First-principles data

## Mg$_2$PdO$_4$ (magnesium palladium oxide) (Cmmm, no. 65)
SevenNet-l3i5 (machine-learned potential) results
volume: 11 Å³ per atom

## Mo-Ru-Rh-Pt compound MoRuRhPt (Pmmm, no. 47)
PET-OMat-S (machine-learned potential) results
formation energy: -0.2 eV per atom